Computed values

With LDA, we obtain for ordered KAl0.5Ga0.5Te2 in #121 an elastic constant C13 of 11.42 GPa, an elastic constant C33 of 70.23 GPa, an elastic constant C44 of 15.18 GPa, a Poisson's ratio (Hill) of 0.237, a speed of sound (longitudinal, polycrystalline) of 3.131 km/s and a S-wave velocity of the polycrystalline material of 1.837 km/s. Calculations on WRuNi2 in #119 with PBEsol yield an elastic constant C13 of 240.8 GPa, an elastic constant C33 of 435.7 GPa, an elastic constant C44 of 149.5 GPa, a direction-averaged Drude plasma frequency of 4.376 eV, a free-carrier plasma energy in the ab plane of 4.135 eV and a c-axis Drude plasma frequency of 4.822 eV. With r2SCAN, we obtain for ordered Mg0.75Hg0.25S in #215 (remark: doubtful: two programs disagree under PBEsol) a softest optical mode frequency at q = 0 (negative if unstable) of 56.13 cm⁻¹. With PET-OMat-S (machine-learned potential), we obtain for CuSbS in #31 a volume of 19.9 Å3/atom. Calculations on Ga2AlP3 in #119 (+1% biaxial strain in the (001) plane) with GFN1-xTB (tight binding) yield a volume of 22.3 Å3/atom. With LDA, we obtain for Ca3MgF8 in #71 a ΔHf of -3.95 eV/atom. With r2SCAN, we obtain for Ag2In2Te3Se in C2 a mass per unit volume of 5.792 g/cm^3, a mean NN distance of 2.704 Å, an a-axis lattice constant of 14.06 Å, a b lattice parameter of 6.448 Å, a lattice parameter c of 6.407 Å and a β angle of the conventional unit cell of 116.5 degrees. Calculations on SrNiAlGe2 in #107 with r2SCAN+rVV10 yield a density of states within about 0.2 eV of the Fermi energy of 0.320 states/eV per atom.